r²SCAN+rVV10 gives RhZn2BiO5 (No. 8) a net spin moment of 0.00 μB/atom.
r2SCAN meta-GGA gives Ca2La3Ge5 (C2221) a net spin moment of 0.00 μB/atom.
r2SCAN meta-GGA predicts that AgNbLa2 (No. 166) has a net spin moment of 0.00 μB/atom.
r2SCAN meta-GGA predicts that TaO2 (P21/c) has a net spin moment of 0.00 μB/atom.
r2SCAN meta-GGA gives Co5Si3 (No. 140) a net spin moment of 0.59 μB/atom.
r2SCAN meta-GGA gives MoCaSrTe4 (No. 62) a net spin moment of 0.00 μB/atom.
r²SCAN+U+rVV10 predicts that FeAgRb2Cl6 (No. 87) has a net spin moment of 0.00 μB/atom.
r2SCAN meta-GGA gives HgMn3 (No. 115) a net spin moment of 0.00 μB/atom.
r²SCAN+rVV10 predicts that ScInSe3 (R3m) has a net spin moment of 0.00 μB/atom.
r2SCAN meta-GGA gives CrY6Ge (No. 11) a net spin moment of 0.23 μB/atom.
r2SCAN meta-GGA predicts that GaSi5 (No. 64) has a net spin moment of 0.00 μB/atom.
r2SCAN meta-GGA predicts that Co2Mo2Zr3Si2 (No. 38) has a net spin moment of 0.00 μB/atom.
r²SCAN+U predicts that VCuNaF7 (No. 15) has a net spin moment of 0.00 μB/atom.
r2SCAN meta-GGA predicts that ZrTi3N4 (Cmmm) has a net spin moment of 0.00 μB/atom.
r2SCAN meta-GGA gives Hf6Zr2C (Pmn21) a net spin moment of 0.00 μB/atom.
r²SCAN+U gives LiBa4MnWTeO12 (Cm) (remark: the magnetic order is undecided) a net spin moment of 0.20 μB/atom.